Computed values

PBEsol run on Zr2TaNb5O12 [P1] (remark: doubtful) finished: static εr = 15.1
HSE06 run on Hf2PdAg [P4/mmm, no. 123] finished: theoretical energy band gap = 0.00 eV
HSEsol run on NaIn3P2Se2 [P-4m2] finished: theoretical energy band gap = 1.48 eV
PBEsol run on Ca7MgSi4 [P-43m, no. 215] (remark: doubtful) finished: harmonic mean of the directional hole effective masses = 0.673 m_0
PBEsol run on germanium disulfide (GeS2) [Fdd2, no. 43], -0.8% [010] uniaxial strain finished: lowest zone-center optical phonon frequency (negative if imaginary) = 28.65 cm^-1
r2SCAN run on SrGeN2 [I-42d, no. 122] finished: theoretical lowest direct bandgap = 3.233 eV
HSE06 run on ZrPtZnIn [F-43m, no. 216] finished: near-Fermi-level density of states (DOS, window half-width ≈ 0.2 eV) = 0.330 states/eV per atom, average vF = 6.829 10⁵ m/s
HSE06 run on ScReNi4 [F-43m, no. 216] finished: E_form = -0.11 eV atom⁻¹
r2SCAN run on CsSr2O6I [R-3, no. 148] finished: crystallographic density Dx = 4.935 g/cm^3, mean nearest-neighbour distance = 2.113 Å, lattice parameter a = 6.449 Å, unit cell dimension c = 14.89 Å, avg. NN distance at the Cs site (6 neighbors) = 3.025 Å
SCAN+rVV10 run on CaScPt2Ga2 [P-3m1, no. 164], constrained to the SrScPt2Ga2 lattice finished: near-Fermi-level density of states (DOS, window half-width ≈ 0.2 eV) = 0.562 states/eV per atom
PBEsol run on YGa2AlN4 [Pm] finished: volume per atom = 12.6 Å3/atom
HSE12s run on TaAu [Cmcm, no. 63] finished: speed of sound (shear waves, polycrystal) = 1.675 km s⁻¹, ΘD (elastic) = 217.2 K
rVV10 run on ordered AuBr0.5I0.5 [P42cm, no. 101] finished: electron effective mass = 0.49 m_0
LDA (VWN) run on BaLaSn2O6 [Fm-3m, no. 225] (remark: doubtful: the average over energy may be far from the value at the Fermi level itself, and can even change the other way) finished: near-Fermi-level density of states (DOS, window half-width ≈ 0.2 eV) = 1.822 states/eV per atom
N12-SX run on TiSiC2 [P-4m2, no. 115] finished: theoretical lowest direct bandgap = 1.754 eV
r2SCAN run on Sc2SnSe [R-3m] (remark: doubtful: it relaxed to a cell whose proportions differ from the given one's by over 8%) finished: E_form = -1.24 eV atom⁻¹
PBEsol run on BaAg2SnS2Se2 [C2, no. 5], ε_biax = +2% in the (001) plane, all other strains zero finished: lowest zone-center optical phonon frequency (negative if imaginary) = 31.70 cm^-1
SevenNet-0 (machine-learned potential) run on CaY2InS [P4/mmm, no. 123] (remark: without LO-TO splitting) finished: highest phonon wavenumber at q = 0 (without LO–TO splitting) = 366 cm^-1
AK13 run on In2GaAs2Sb [Cm] (remark: doubtful: the gap is so narrow that the bands may be inverted) finished: harmonic mean of the directional hole effective masses = 0.072 m_0
HSE06 run on B2PAs [P-4m2, no. 115] finished: theoretical lowest direct bandgap = 2.028 eV
HSE06 run on α-potassium bifluoride finished: theoretical lowest direct bandgap = 9.412 eV
MEAM (force field) run on B2 cobalt aluminide, sheared by +3.6% between the [110] and [001] axes finished: elastic strain energy = 6.615 meV atom⁻¹, shear stress σs = 5.059 GPa
MACE-MPA-0 (machine-learned potential) run on Ba2AuAlO4 [P4/mmm, no. 123] finished: volume per atom = 16.3 Å3/atom
SevenNet-l3i5 (machine-learned potential) run on ScPtCo4 [F-43m] finished: lowest zone-center optical phonon frequency (negative if imaginary) = 80.27 cm^-1
HISS run on ZrSc [Pbcm, no. 57], periodic 2/2 multilayer finished: theoretical energy band gap = 0.00 eV
HSE06 run on MgZnCdSSe2 [Cc, no. 9] finished: highest Γ-point phonon frequency of the simulation cell = 337.9 cm^-1, E_mix (ref. MgCd2SSe2 and MgZn2SSe2, both Cmc21) = 1.029 meV atom⁻¹
HSE06 run on V3WSi2 [Fmm2, no. 42] finished: volume per atom = 13.3 Å3/atom
HSE06 run on B4AlSb3As2 [Imm2], +1.5% uniaxial strain along [001] finished: volume per atom = 18.1 Å3/atom
r2SCAN run on HgBe3S2Se2 [Pmm2], +1.6% biaxial strain in the (001) plane finished: maximum first-shell bond length around selenium = 2.261 Å, strain along the (001) plane normal = -1.451 %
r2SCAN run on BaCaZnTe3 [Cmcm], +4.5% shear strain between [001] and [100] (remark: without LO-TO splitting) finished: highest phonon wavenumber at q = 0 (without LO–TO splitting) = 203 cm^-1
AM05 run on CsRbLiRhBr6 [P3m1, no. 156], ε_biax = +3% in the (11-20) plane finished: volume per atom = 33.3 Å3/atom
HISS run on Cr3PtN [Pm-3m] finished: theoretical energy band gap = 0.00 eV